Computed values

When Tc on Al's site in wurtzite AlN [P63mc] (charge +2, spin 1, about C3v symmetry, nucleus: Al with 4 N at 1.87 to 1.96 Å, 3.19 Å from the atom with the most spin, mean of 3 alike) is calculated with r2SCAN on HSE06 geometries (remark: the isotropic part lacks core polarization), the isotropic ²⁷Al hyperfine coupling a is 6.97 MHz and the axial ²⁷Al hyperfine coupling b (A∥ = a + 2b) is 1.34 MHz.
We ran DD-PBE0 on HSE06 geometries on Ta_i in corundum (alumina) (charge -1, spin 1, about C1 symmetry, nucleus: Al with 3 O at 1.78 to 1.90 Å, 2.61 Å from the atom with the most spin) (remark: this charge is never the stable one; the ground state is unsure; the isotropic part lacks core polarization) and found that its isotropic ²⁷Al hyperfine coupling a is 44.8 MHz and its axial ²⁷Al hyperfine coupling b (A∥ = a + 2b) is 6.56 MHz.